Calculated properties

| formula | case | method | result |
|---|---|---|---|
| the first transition state in the aqueous cleavage of the Cd-Te bond of Cd(OH)(H2O)2-TeH (a cluster model of CdTe) by H3PO4 | 3 further explicit waters, etchant at 1 mol/L, a path on which the metal first binds the new group; at this point: Cd-O forms | B3LYP-D4/C-PCM | Cd-Te distance (bond to the leaving group) 2.792 Å; magnitude of the imaginary frequency 47 cm-1; Cd-O distance (forming bond) 2.666 Å; angle between the forming bond and the bond to the leaving group 166 degrees |
| third intermediate in the aqueous oxidation of the Cd-Te bond of Cd(OH)(H2O)2-TeH (a cluster model of CdTe) by Br2 | 3 further explicit waters, etchant at 1 mol/L, multistep oxidation; at this point: with the bond whole and no new group other than water on the metal after the oxidant has split | B3LYP-D4/C-PCM | Cd-Te distance (bond to the leaving group) 2.873 Å |